Simulation summary

We ran PBEsol on Si: the Si(001) surface with 6 O added, structure daba5d and found that its energy relative to the starting structure is -0.16 eV.